Computed values

Task: estimate the r2SCAN result for Zr2GaC (space group R-3m).
Answer: CIELAB lightness L* 75, a* value 0.00, color parameter b* 0.00 and chroma (C*_ab) 0.00

Q: What does r2SCAN give for Sc4AsTe2Se (space group P2/m)?
A: The CIELAB lightness L* is 59, the a* value is 2, the color parameter b* is 2 and the chroma (C*_ab) is 3.

Q: What does r2SCAN give for Hf3Mn2Cu (space group P4/mmm)?
A: The CIELAB lightness L* is 72, the a* value is 0.00, the color parameter b* is 3 and the chroma (C*_ab) is 3.

Q: What does r2SCAN give for Sc5SnS4 (space group I4/m)?
A: The CIELAB lightness L* is 69, the a* value is -4, the color parameter b* is 0.00 and the chroma (C*_ab) is 4.